Computed values

AgGaBr₄ (C2); PBEsol+D3(BJ); calculated band gap 2.40 eV
Fe₂CoPtNi₂ (P4mm), -2.4% biaxial strain in the (110) plane, other dimensions held; hybrid DFT (HSE06) (remark: doubtful: it relaxed to a cell whose proportions differ from the given one's by over 8%); calculated band gap 0.00 eV
Tl3VO4 (Imm2), -1.5% uniaxial strain along [100]; MN12-SX; calculated band gap 3.44 eV
LiSc₂TaO₆ (P2₁/c); hybrid DFT (HSE06); calculated band gap 5.55 eV
HfNbGe₂ (Imm2), on the lattice of HfMoGe2; hybrid DFT (HSE06); calculated band gap 0.00 eV
RuIrO₄ (Cmmm); hybrid DFT (HSE06); calculated band gap 0.00 eV
InB₄N₃As₂ (R3m); hybrid DFT (HSE06); calculated band gap 0.00 eV
MgZn3Hg2O6 (Pm); r2SCAN+D3(BJ)-ATM; calculated band gap 1.19 eV